We ran r2SCAN on V$_2$W$_2$Mo$_3$ in C2/m and found that its shortest distance from W to its first shell of neighbours is 2.668 Å and its longest distance from W to its first shell of neighbours is 2.726 Å.

We ran HSE06 on YWN$_3$ in C2/c and found that its shortest distance from W to its first shell of neighbours is 1.775 Å and its longest distance from W to its first shell of neighbours is 1.929 Å.

We ran r2SCAN on WMo6 in C2/m and found that its shortest distance from W to its first shell of neighbours is 2.736 Å and its longest distance from W to its first shell of neighbours is 2.737 Å.